First-principles data

[DFT (PBEsol)] Ti₂SiGe [No. 26], superlattice, 1/1 stacking: V/N = 15 Å3/atom
[rev-vdW-DF2] Re₂S₂SeTe [No. 156]: V/N = 20 Å3/atom